Task: estimate the r²SCAN+rVV10 result for Rb2NiP2 [Cmcm, #63].
Answer: theoretical density 3.88 g/cc, cohesive energy Ec 3.04 eV per atom and total density of states (TDOS) at EF 0.77 per eV per atom

Q: What does r2SCAN give for Mn2Co4GaAs [P4/mmm, #123]?
A: The theoretical density is 8.82 g/cc, the energy above the lowest-energy combination of other phases is -7 meV per atom, the cohesive energy Ec is 4.13 eV per atom and the total density of states (TDOS) at EF is 0.34 per eV per atom.